Task: estimate the r²SCAN result for Ti2Co3Ir in R-3m (+1.12% shear strain between [11-20] and [0001]).
Answer: density of states within about 0.2 eV of the Fermi level 1.324 states/eV per atom, energy relative to the unstrained cell 0.592 meV/atom and shear stress 1.304 GPa

Task: estimate the r²SCAN result for intermetallic SrCaCo2In8 in Pmm2, No. 25.
Answer: energy of formation -0.3 eV per atom

Task: estimate the EAM (force field) result for intermetallic Zr3Co2Cu in Cmmm, No. 65.
Answer: lowest optical phonon at the zone centre (negative if imaginary) 55.24 cm⁻¹

Task: estimate the GFN1-xTB (tight binding) result for Ge9C7 in P3m1 (remark: doubtful: it relaxed to a cell whose proportions differ from the given one's by over 8%).
Answer: density of states within about 0.4 eV of the Fermi level 0.296 states/eV per atom

Task: estimate the EAM (force field) result for half-Heusler ZrPdPb in F-43m.
Answer: bulk modulus 85 GPa

Task: estimate the WC result for Ti2Zr2O in P4/mmm (+0.8% biaxial strain in the (110) plane).
Answer: density of states within about 0.2 eV of the Fermi level 1.107 states/eV per atom

Task: estimate the HSE result for Mg8S5Se2Te in P3m1, No. 156.
Answer: calculated band gap 2.0 eV

Q: What does GGA-PBEsol give for niobium ruthenium iridium oxide (Nb2RuIrO8) in Imm2, No. 44 (+0.5% equibiaxial strain in (001))?
A: The density of states within about 0.4 eV of the Fermi level is 0.313 states/eV per atom, the spin polarisation near the Fermi level is -19.35 %, the largest spin moment on one atom is 0.536 μB, the energy relative to the unstrained cell is 0.587 meV/atom and the mean in-plane stress, positive in tension is 2.002 GPa.